Compound, Space group, Case, Method, Remark, Result
calcium-ferrite-type CaCo₂O₄, -, -, "strained cells' levels (r2SCAN, without spin-orbit coupling)", -, electron DP constant 3.0 eV
Be₂TeSe, I4̄2d, -, "AMSET without the carriers' screening of phonons (r2SCAN's bands fitted to HSE06's, with spin-orbit coupling)", -, "AMSET hole drift mobility at T = 600 K 55 cm²/Vs; peak thermoelectric power factor (PF) for holes calculated with AMSET at 600 K 17.3 μW/(cm K²); p-type Seebeck coefficient S (10¹⁹ cm⁻³, 600 K, AMSET) 368 uV/K; ZT_max (p-type, T = 600 K, κ_ph assumed) 0.63; hole drift mobility along the second-best axis at T = 600 K from AMSET 54 cm²/Vs; polar optical phonon scattering rate of holes in the pure crystal at 600 K 47.7 per ps"
Cd₄Te₃Se, P4̄3m, -, r2SCAN+rVV10, -, "κ_L along a at 300 K (BTE, r2SCAN) 3.36 W m-1 K-1; lattice contribution to the thermal conductivity along b at 300 K (Boltzmann transport, r2SCAN meta-GGA) 3.36 W m-1 K-1; lattice thermal conductivity κ_L in the c direction at 300 K from the phonon BTE with the r2SCAN functional 3.36 W m-1 K-1; mean free path above which phonons carry half of the heat at 300 K (Boltzmann transport, r²SCAN) 85.7 nm; directionally averaged lattice thermal conductivity κ_l at 300 K for a monoisotopic composition (Peierls–Boltzmann equation, r2SCAN) 3.39 W m-1 K-1; r2SCAN BTE 4ph share of heat-carrying phonon scattering at T = 300 K 30.7 %"
Pb₂PtO₆, P4₂/mnm, -, DFT (r2SCAN), -, E_f -0.9 eV per atom
zircon erbium orthovanadate, -, -, Boltzmann equation in r2SCAN, -, "ratio of coherence conductivity κ_c to total lattice thermal conductivity κ_L at 300 K (BTE with the r2SCAN functional) 5.00 %; lattice thermal conductivity anisotropy ratio κ_max/κ_min at 300 K (BTE, r2SCAN) 1.24; lowest principal lattice thermal conductivity at 300 K from the phonon Boltzmann equation with r2SCAN force constants 7.27 W m-1 K-1; average frequency-normalised phonon linewidth at 300 K (Boltzmann transport, r2SCAN) 2.10 %; orientationally averaged κ_lat at 300 K from r2SCAN 7.8 W m-1 K-1"
MgSc₄S₇, Cm, -, r2SCAN+rVV10, -, bulk modulus B 89 GPa
TlIn₅S₆, P2₁/m, (102) facet, r2SCAN+rVV10, -, E_surf 0.4 J m-2
MgHgCd2S4, Pmn21, -, hybrid DFT (HSE06), -, calculated band gap 2.3 eV
CaPd₄Ge₂, P4₂/mnm, -, DFT (r2SCAN), -, mass density 8.44 g/cm^3; decomposition energy ΔE_d (compound minus competing phases) 8 meV atom⁻¹; crystal binding energy relative to isolated atoms 4.43 eV per atom; D(E_F) 0.53 per eV per atom
Ta₃NbC₄, Cmmm, -, DFT (r2SCAN), -, bulk modulus B 333 GPa
Sc6Co2H, P21/c, "(001) surface, no spin", DFT (r2SCAN), -, E_surf 1.2 J m-2
Nb2Ru3Zn, P-3m1, -, G0W0 from r2SCAN, -, "hot-electron lifetime at 2 eV (G0W0) 10.6 fs; electron λ_inel (2 eV, G₀W₀) 3.3 nm; electron λ_inel (5 eV, G₀W₀) 1.8 nm; τ_h at 2 eV (G₀W₀) 18.0 fs; G0W0 hole inelastic mean free path at 2 eV 5.5 nm"
Ba₃Ag₃Zn, C2/m, -, "phonons alone in r2SCAN, at 300 K", -, r2SCAN electron mean free path at 300 K 5.0 nm
LiSbTeO₆, R3, -, hybrid DFT (HSE06), -, calculated smallest direct gap 3.24 eV
LiPd6In8, R-3, (2-1-13) surface, DFT (r2SCAN), -, E_vac − E_F 4.1 eV
HgSbP, P3m1, -, optB86b-vdW, -, mean atomic volume 25 Å3/atom
Be₅Te₃Se₂, C2, "temperature: 600, bands: hse06, carriers: holes, doping: 19", phonons at Γ and the response to a field (r2SCAN+rVV10), -, ε_static as supplied to AMSET 8.0; effective polar-optical-phonon (POP) energy 65 meV
MnSn₂O₆, P4₂/mnm, -, DFT (r2SCAN), -, calculated Kane energy parameter of the lowest vertical band-to-band transition 0.00 eV
KAgZrTe3, P21/m, -, r2SCAN+rVV10, -, "κ_L along the highest-κ direction at 300 K (r2SCAN, BTE) 1.76 W m-1 K-1"
ZrNiSb, Pnma, compare: mixture, BEEF-vdW against the same mixture relaxed again, -, reaction energy for formation from competing phases with the BEEF-vdW functional 14 meV atom⁻¹
In₃GaBi₄, P4̄3m, (411) facet, r2SCAN+rVV10, perhaps lowered by a distortion, E_surf 0.5 J m-2
Na₄Cu₃FeO₈, R3̄m, -, "HSE06, on the structure from r2SCAN+U", -, electronic part of the relative permittivity (ε_el) 6.50
Ce₃Sn₅, Cmcm, -, DFT (r2SCAN), -, modulus of elasticity in shear 25 GPa; E-modulus 65 GPa
CsCuZrSe₃, Cmcm, -, hybrid DFT (HSE06), -, calculated band gap 1.0 eV
TbPt₂Cu₃, P6/mmm, (112̄0) facet, DFT (r2SCAN), -, E_vac − E_F 4.2 eV
Pd2InSb, Pmn21, no spin, DFT (r2SCAN), -, E_f -0.5 eV per atom
Sr₂AlH₇, C2/c, -, hybrid DFT (HSE06), -, calculated smallest direct gap 4.37 eV; mass density 2.92 g/cm^3; decomposition energy ΔE_d (compound minus competing phases) -22 meV atom⁻¹
YHf3N4, Cmmm, (100) surface, DFT-PBEsol, -, E_surf 1.6 J m-2
GaCr₄S₈, F4̄3m, -, DFT (r2SCAN), -, magnetization M 0.8 Bohr magnetons per atom
Sr₂MgGe₂O₇, P4̄2₁m, -, DFT (r2SCAN), -, modulus of elasticity in shear 39 GPa; E-modulus 101 GPa
HfTi₂, P6/mmm, -, "phonons alone in PBEsol, at 300 K", -, electron mean free path at 300 K 3.5 nm
Ta₃C₂, Immm, -, "r2SCAN, intrinsic part, bands filled at 300 K", -, r2SCAN spin Hall conductivity with spin polarization parallel to the spin current 148 ħ/e S/cm; r2SCAN SHC -769 ħ/e S/cm